formula	system	theory	remark	quadrupole coupling eQVzz/h of ⁴⁷Ti [MHz]	field-gradient asymmetry η
rutile (TiO2)	vacancy on the O sublattice (V_O), charge +1, spin 1/2, about Cs symmetry, nucleus: Ti with 6 O at 1.91 to 1.99 Å, 3.51 Å from the atom with the most spin	HSE	not checked against measurements; the defect's images may have set the spin's place; its structure isn't quite that of the measured centre; the sign means little, as η is near 1	-13.3	0.93